Computed values

Task: estimate the HSE06 hybrid DFT result for Li7O2Cl3 in I4/mmm, tetragonal.
Answer: calculated band gap Eg 6.55 eV

Task: estimate the DFT (PBEsol) result for MgHgZnSe3 in P3m1, trigonal.
Answer: E_form -0.67 eV/atom